Pb4Sn4S7Se (Pm), neutral S vacancy (site 7 of 7), 32-atom cell, from the pure elements; PBEsol; formation enthalpy: 2.06 eV
CaSn2S5 (Pmmn), neutral missing sulfur atom (VS) (4-fold site), 32-atom host supercell, chemical potentials taken from the elemental phases; r²SCAN+D3(BJ); formation enthalpy: 2.06 eV